Simulation summary

Within r²SCAN+rVV10, GaSeBr (space group Pmn21, no. 31) is found to have a mean electron mass of 0.31 m_e.
KGa2VO6 (space group C2/c, no. 15) was studied in r2SCAN, where its mean electron mass equals 2.80 m_e.
C10H17N3O5 (space group P-1) was studied in r²SCAN+rVV10, where its mean electron mass equals 9.60 m_e.
rock salt MgS (space group Fm-3m, no. 225) was studied in r2SCAN, where its mean electron mass equals 0.37 m_e.
Within r²SCAN+rVV10, C7H10Cl3NO4 (space group P31, no. 144) is found to have a mean electron mass of 14.00 m_e.
Within r2SCAN, KCr3Te3 (space group P63/m, no. 176) is found to have a mean electron mass of 0.88 m_e.
Sr2La2CoW2O12 (space group R-3m, no. 166) was studied in r²SCAN+U, where its mean electron mass equals 1.60 m_e.
Within r²SCAN+rVV10, Pa2SeCl8 (space group C2/m, no. 12) is found to have a mean electron mass of 17.00 m_e.
Within r2SCAN, RaCuO2 (space group Cmcm, no. 63) is found to have a mean electron mass of 2.70 m_e.
Within r²SCAN+rVV10, Ca2Al2Se5 (space group P-3m1) is found to have a mean electron mass of 0.24 m_e.
ZnAlVO4 (space group Imma, no. 74) was studied in r²SCAN+U, where its mean electron mass equals 4.70 m_e.
Within r²SCAN+rVV10, Cs3LuAs2 (space group Ibam, no. 72) is found to have a mean electron mass of 0.40 m_e.